reaction Mo((CH3)3CN)2(N(CH3)2)2(g) + 6 AlH3(N(CH3)3)(g) → Mo(s) + 6 AlH2(N(CH3)2)(g) + 4 N(CH3)3(g) + 3 C2H6(g)
functional: ωB97M(2) with measured sublimation enthalpies
remark: the same calculation in ωB97M-V missed its lab check
reaction enthalpy at 298 K: 0.76 eV

the reaction Ir(C2H4)2Cp(g) + 2 Al(CH3)3(g) → IrAl(s) + AlCp(g) + 7/2 C2H4(g) + 3 CH4(g)
functional: ωB97M(2) with measured sublimation enthalpies and rev-vdW-DF2's formation energy of the solid
remark: the same calculation in ωB97M-V missed its lab check
reaction enthalpy at 298 K: -0.55 eV

reaction TaCp(CO)4(g) + 3 Al(CH3)3(g) + 28/11 H2(g) → Al3Ta(s) + CpH(g) + 27/22 C2H4(g) + 4 CO(g) + 72/11 CH4(g)
functional: ωB97M(2) with measured sublimation enthalpies and rev-vdW-DF2's formation energy of the solid
remark: the same calculation in ωB97M-V missed its lab check
reaction enthalpy at 298 K: -0.75 eV

the reaction Ru(EtCp)2(g) + CH3OH(g) → Ru(s) + 2 EtCpH(g) + HCHO(g), EtCpH: 1-ethylcyclopentadiene
functional: ωB97M(2) with measured sublimation enthalpies
remark: the same calculation in ωB97M-V missed its lab check
reaction enthalpy at 298 K: 1.95 eV

reaction TaBr5(g) + 7 SiH2Cl2(g) → TaSi2(s) + 5/2 SiHCl3(g) + 5/2 SiH2Br2(g) + 13/2 HCl(g)
functional: ωB97M-V with measured sublimation enthalpies and rev-vdW-DF2's formation energy of the solid
remark: this method missed its lab check
reaction enthalpy at 298 K: 2.66 eV

reaction Co(acac)3(g) + SiH3N(CH3)2(g) → CoSi(s) + 2 CH2CCHCCH(g) + HCN(g) + 6 CO(g) + 21/2 H2(g), acac: acetylacetonate
functional: ωB97M(2) with measured sublimation enthalpies and rev-vdW-DF2's formation energy of the solid
remark: the same calculation in ωB97M-V missed its lab check
reaction enthalpy at 298 K: 15.83 eV

reaction 3 MoCl4(g) + SiHCl3(g) + 7 H2(g) → Mo3Si(s) + 15 HCl(g)
functional: ωB97M-V with measured sublimation enthalpies and rev-vdW-DF2's formation energy of the solid
remark: this method missed its lab check
reaction enthalpy at 298 K: -0.71 eV

Rh(CH2CHCH2)3(g) + 15/2 HCHO(g) = Rh(s) + 9/2 C2H4(g) + 15/2 CO(g) + 6 H2(g)
functional: ωB97M(2) with measured sublimation enthalpies
remark: the same calculation in ωB97M-V missed its lab check
reaction enthalpy at 298 K: 0.18 eV